Q: What does LDA (VWN)+SOC give for a sheet of GeSe2 (two layers, turned 180°, Se over a deeper Se)?
A: The density of states within about 0.2 eV of the Fermi level is 0.310 states/eV per atom.

Task: estimate the PBE+rVV10L result for a 2D form of HfSeTe (bilayer, 180° twist, Te on top of Se).
Answer: density of states within about 0.2 eV of the Fermi level 0.215 states/eV per atom

Task: estimate the DFT-LDA result for a sheet of SnSeTe (two layers, turned 180°, Te over Te).
Answer: density of states within about 0.2 eV of the Fermi level 0.333 states/eV per atom

Task: estimate the PBE+D3(BJ) result for a 2D form of TaSTe.
Answer: density of states within about 0.2 eV of the Fermi level 0.776 states/eV per atom